DFT results

| compound | symmetry | functional | remark | directionally averaged hole effective mass (harmonic mean) [m0] |
|---|---|---|---|---|
| monoclinic YScSi2O7 | #5 | r2SCAN meta-GGA | doubtful | 2.337 |